crystal & space group & system & functional & remark & result \\
\hline
aqueous-phase oxidation of Si(OH)$_{3}$-SiH$_{3}$ (a model cluster for silicon) by HO$_{2}$⁻ at the Si-Si bond & - & 1 further explicit water, etchant at 1 mol/L, multistep oxidation & ωB97M-V/SMD//B3LYP-D4 & this method missed its lab check; with so few waters the separated reactants lie too high, so the etchant seems too reactive & G$_{rel}$ of the reactant complex (RC) at 25 °C, with the infinitely separated reactants set to zero -13.6 kJ/mol; ΔG of TS1 for Si-O bond formation at 25 °C with respect to the separate reactants 5.3 kJ/mol; Gibbs free energy change for forming the intermediate adduct from the separated reactants at 25 °C -9.9 kJ/mol; ΔG‡ of TS2 for Si–O formation with Si–Si cleavage, O–O cleavage and H transfer at 25 °C, measured from the separated reactants 15.1 kJ/mol; Gibbs free energy of the product complex relative to the separated reactants at 25 °C -557.1 kJ/mol \\
free-standing (111) slab of monoclinic (P21/c) HfO$_{2}$ with 3 cation layers & - & 4 H$_{2}$O adsorbed on each surface per 49 Å² cell & one-shot HSE06 on r²SCAN+rVV10 orbitals and geometries & the same calculation in r2SCAN+rVV10 missed its lab check & surface energy (mean of both faces, relative to the crystal and free H2O at 0 K) -0.07 J m⁻²; mean H$_{2}$O uptake energy per molecule, relative to the adsorbate-free film (negative if downhill) -1.065 eV \\
niobium at the Σ19 (116)[1-10] symmetric tilt boundary of body-centered cubic Mo & - & solute coverage of one atom per 0.61 nm² & DFT (PBEsol) & only its sign in r2SCAN was checked against measurements & ΔW$_{sep}$ per solute atom (Rice-Wang), as-cleaved solute site, negative for embrittlement 0.39 eV \\
NO on clean β-Ga$_{2}$O$_{3}$(010) & - & coverage 0.73 × 10¹⁴ cm⁻², molecular state & rev-vdW-DF2//r²SCAN+rVV10 & not checked against measurements; the surface is metastable, as it has a lower form; a bond of the surface opens & adsorption energy (negative if bound) -0.78 eV \\
1,5-cyclooctadiene adsorbed on α-cristobalite SiO2(101) with 4.9 single silanols per nm² & - & coverage 0.61 × 10¹⁴ cm⁻², molecular state & r²SCAN+rVV10 & this method missed its lab check & adsorption energy (negative if bound) -0.76 eV \\
gaseous ZrF(NMe2)2⁺ & - & singlet, cation of: bis(dimethylamido)fluorozirconium & ωB97X-D3(BJ) & - & Zr–F distance 1.898 Å; Zr(center)–N(ligand) distance 1.964 Å; θ(F–Zr–N) 117 degrees; ∠N–Zr–N 118 degrees \\
the gas-phase reaction In(nBu)Cl2 → InCl2 + nBu & - & - & a collision-limit estimate on ωB97M-V//PBE0-D3(BJ) & not checked against measurements & log10 of an upper bound on the high-pressure rate constant in s⁻¹ at 200 °C -8.4; log10 of an upper bound on the high-pressure rate constant in s⁻¹ at 300 °C -3.5; log10 of an upper bound on the high-pressure rate constant in s⁻¹ at 400 °C 0.0 \\
the aqueous equilibrium [TiO(H2O)5]²⁺ + C6H6O2 ⇌ [Ti(C6H5O2)(OH)(H2O)4]²⁺ + H2O & - & ligand, in any protonation state: catecholate & ωB97M-V/SMD//B3LYP-D4 with 12 explicit outer waters & not checked against measurements, and ωB97M-V/SMD's mean absolute error on binding constants is 1.8 log units & logarithmic equilibrium constant log K at 25 °C -3.8; standard reaction Gibbs energy at 25 °C 22.0 kJ/mol \\
the gas-phase ion-pair formation e⁻ + Si(SiH3)F3 → Si(SiH3)F2⁺ + F⁻ + e⁻ & - & - & ωB97M-V//ωB97X-D3(BJ) & not checked against measurements & minimum energy thermochemically required for the reaction at 0 K 10.82 eV \\
BH3 adsorbed on Ru(10-11) & - & - & RPBE//rev-vdW-DF2 & the same calculation in rev-vdW-DF2 missed its lab check & adsorption energy E$_{ads}$ (negative = bound) -2.42 eV \\
an isolated pair of neutral Ag and W atoms & - & lowest electronic state found & scalar-relativistic r²SCAN & - & HOMO energy at 0.4 Å -5.01 eV; HOMO energy at 0.45 Å -4.12 eV; HOMO energy at 0.5 Å -3.74 eV; HOMO energy at 0.6 Å -4.37 eV; HOMO energy at 0.7 Å -4.36 eV; HOMO energy at 0.8 Å -3.96 eV \\
GeSi3 & P-4m2 & interstitial Ti, an ordered alloy, in the growth that favours it most, with chemical potentials relative to the elements of -1.66 eV for Ti & r²SCAN with HSE06 band edges & a lower state may be missing; the defect may not keep this charge in a larger cell; an unsure finite-size correction; not checked against measurements & defect formation energy ΔH$_{D}$,q (q = +3, E$_{F}$ = E$_{V}$) 2.53 eV \\
gaseous LaH3 & - & name: lanthanum trihydride & CCSD(T)//ωB97X-D3(BJ) & not checked against measurements & IP_vert 9.01 eV; adiabatic ionisation energy to the rearranged cation 6.52 eV; vertical first electron affinity 0.76 eV; adiabatic electron affinity E$_{ea}$ 0.85 eV; first VDE of the corresponding monoanion 0.92 eV \\
2H-WSe$_{2}$ & - & hydrogen-for-selenium substitution & HSE06 hybrid DFT & this method missed its lab check & (+1/0) defect level above the top of the valence band 0.40 eV; (+1/0) defect level below the bottom of the conduction band 1.11 eV; (0/−1) defect level above the top of the valence band 1.04 eV; (0/−1) defect level below the bottom of the conduction band 0.48 eV \\
perovskite SrTiO3 & - & (111) film clamped to the lattice of SrNbO3, space group Cc, pseudocubic axes a ≤ b ≤ c, single domain at 0 K and fixed strain & DFT-LDA & the same calculation in r2SCAN+rVV10 missed its lab check; seems to include a switch that may be irreversible; the cell is polar, so this may be a frozen ferroelectric's response; r2SCAN+rVV10 missed a lab check of how strain shifts anatase's soft mode; omits the quantum motion that keeps real SrTiO3 non-polar & change in out-of-plane polarization from 0 to 1 MV/cm, for the softer sign of the field 20.63 μC/cm2; energy stored per unit volume at a through-thickness field of 1 MV/cm of the softer polarity 2.85 J/cm³ \\
Ti2CN & I41/amd & Mo migration by the vacancy mechanism, an ordered alloy, on Ti's site, paired with a vacancy of Ti & r2SCAN meta-GGA & this method missed its lab check; diffusion in real samples may be far faster & diffusion activation energy at the equilibrium vacancy concentration, bulk Ti reference 9.94 eV \\
Si$_{42}$C$_{10}$O$_{64}$ model of amorphous silicon oxycarbide containing 9 at.% carbon and no hydrogen & - & one HCl molecule, lowest-energy interstitial site of one cell, centre 3.26 Å from the nearest pristine host atom, shortest contact with the host H···O 2.03 Å & r²SCAN+rVV10 & not checked against measurements; the glass is a bond-switching model; for the intact gas, which may also react with the glass & solution energy (relative to the free gas, negative if bound) -0.49 eV; ZPE correction to E$_{sol}$ 0.04 eV \\
the gas-phase addition MoO2F2 + HI → MoO(OH)F2I & - & - & r²SCAN-D4//ωB97X-D3(BJ) & not checked against measurements & enthalpy of reaction at 298 K -32.4 kJ/mol \\
cation–anion codoped Pca2₁ ZrO$_{2}$ (Y on 12.5% of cation sites, F on 6.25% of anion sites) & - & 0 GPa, one Zr$_{28}$Y$_{4}$O$_{60}$F$_{4}$ quasirandom supercell, spatially uniform +P to −P switching, cross-plane oxygen motion through Pbcm & r2SCAN meta-GGA & the same calculation in r2SCAN+rVV10 missed its lab check; real films switch at far lower fields & intrinsic E$_{c}$ from the steepest slope of the path (forward) 14.4 MV/cm; intrinsic E$_{c}$ from the steepest slope of the path (backward) 14.4 MV/cm \\
splitting of chemisorbed AlHF into adsorbed AlH and a fluorine adatom on Al-terminated Al$_{3}$Ti(110) & - & - & optB88-vdW//rev-vdW-DF2 & the same calculation in rev-vdW-DF2 missed its lab check & energy barrier for the surface reaction from the adsorbed initial state 0.53 eV \\
reaction Rh(C2H4)2(acac)(g) + 1/2 CH3CH2OH(g) → Rh(s) + 3/2 CH2CO(g) + 2 C2H4(g) + C2H2(g) + CO(g) + 5/2 H2(g) & - & acac: acetylacetonate & ωB97M-V with measured sublimation enthalpies & this method missed its lab check & ΔH_298K for the reaction 5.20 eV \\
SrPtGe & P2$_{1}$3 & r2SCAN lattice parameters and atomic positions & HSE06 hybrid DFT & - & average Fermi velocity 7.07 ×10⁵ m/s \\
alpha-phase Al$_{2}$O$_{3}$ with a clean exposed (0001) plane & - & ordered monolayer of the phosphonic acid C6H7O3P (R-PO(OH)2 → RPO3H* + H*, R = phenyl, H* on a surface anion), packing density 3.41 molecules/nm², 2 per supercell & BEEF-vdW on rev-vdW-DF2 geometries & this kind of calculation missed its lab check; such changes were mostly too negative; protons moved, so the layer isn't quite the equation's product; includes a rearrangement of the surface & ΔWF upon coating (vacuum-level offset, band bending not included) -0.59 eV \\
4H-SiC & P63mc & Ca on C's site, on the 2b site with 4 Si neighbours at a mean 1.88 Å, with the pure elements as reservoirs & HSE06 hybrid DFT & not checked against measurements & defect formation energy ΔH$_{D}$,q (q = 0, E$_{F}$ = E$_{V}$) 10.71 eV; defect formation energy ΔH$_{D}$,q (q = -1, E$_{F}$ = E$_{V}$) 13.30 eV; defect formation energy ΔH$_{D}$,q (q = -2, E$_{F}$ = E$_{V}$) 16.31 eV \\
gas-phase DEA channel Ru(CO)$_{3}$ + e⁻ → Ru(CO)$_{2}$⁻ + CO & - & - & PBE0-D3(BJ)//ωB97X-D3(BJ) & not checked against measurements & minimum energy thermochemically required for the reaction at 0 K 0.42 eV \\
GaN(0001) with 75% of the surface Ga atoms bearing OH and 25% bearing H$_{2}$O & - & (dimethylamino)trimethylsilane adsorbed, A = 1.05 nm² per cell & r²SCAN+rVV10 & the polar slab has an unscreened field; the slab has a lower form & shortest distance from the molecule's N to the surface's H 1.92 Å; total Bader charge of the adsorbed molecule 0.05 e \\
polar orthorhombic (Pca21) ZrO2 with N on 3.12% of the anion sites and H on 3.12% of the anion sites & - & stress-free, Zr32O60N2H2 cell, single domain, axis 1 the long one and 3 along the polarization as counted from fluorite & DFT (PBEsol) & not checked against measurements & piezoelectric coefficient d$_{33}$ -1.5 pm/V; piezoelectric coefficient d$_{31}$ -2.0 pm/V; piezoelectric coefficient d$_{32}$ -3.1 pm/V; piezoelectric coefficient d$_{15}$ -2.6 pm/V; piezoelectric coefficient d$_{24}$ 9.1 pm/V; d33,f piezo coefficient of a clamped thin film (c-axis direction) -3.16 pm/V \\
the gas-phase dissociative electron attachment e⁻ + WH4 → WH3⁻ + H & - & - & CCSD(T)//ωB97X-D3(BJ) & not checked against measurements & minimum energy thermochemically required for the reaction at 0 K 1.96 eV \\
reaction of adsorbed TaI with adsorbed H to give adsorbed Ta and adsorbed HI on the Si-terminated (10-12) surface of TaSi$_{2}$ & - & - & rev-vdW-DF2 & this method missed its lab check & activation barrier with respect to the separately adsorbed reactants 2.70 eV \\
Si–N bond rupture upon HCl attack on the silicon nitride model compound Si(NH$_{2}$)$_{2}$(OH)-NHSiH$_{3}$ in aqueous media & - & 3 extra explicit H2O, [preassociated etchant] = 1 M, associative mechanism & ωB97M-V/SMD//B3LYP-D4 & this method missed its lab check & G$_{rel}$ of the reactant complex (RC) at 25 °C, with the infinitely separated reactants set to zero -34.0 kJ/mol; first transition-state Gibbs energy referenced to infinitely separated reactants (silicon–oxygen bond formation and 3 hydrogen transfers, 25 °C) 27.6 kJ/mol; G$_{rel}$ of the 1st intermediate (adduct, T = 25 °C, referenced to separated reactants) -84.9 kJ/mol; Gibbs free energy of TS2 (3 H transfers) relative to the separated reactants at 25 °C 6.3 kJ/mol; Gibbs free energy of the second intermediate (adduct) relative to the separated reactants at 25 °C -53.3 kJ/mol; Gibbs energy ΔG of transition state 3 (silicon–chlorine bond formation) at 25 °C with respect to the reactants at infinite separation 18.1 kJ/mol \\
In-substitutional B in freestanding ML InSe & - & - & rev-vdW-DF2 & such values missed their lab check & (+2/+1) defect level above the top of the valence band -0.64 eV; (+2/+1) defect level below the bottom of the conduction band 2.11 eV; ε(+2/+1) vs. vacuum -6.80 eV; (+1/0) defect level above the top of the valence band -0.17 eV; (+1/0) defect level below the bottom of the conduction band 1.63 eV; ε(+1/0) vs. vacuum -6.33 eV \\
Ir(111), with a quarter layer of O in fcc hollows (2×2) & - & C atom (bonded to O and 2 C, and to O of the surface) of intact adsorbed acetylacetone (enol), coverage 0.98 per nm² & PBEsol ΔSCF on r²SCAN+rVV10 geometries & its lab check passed, but had no case like this; a bond of the surface opens & carbon 1s electron binding energy below the Fermi level after calibration against a single experimental peak 286.73 eV \\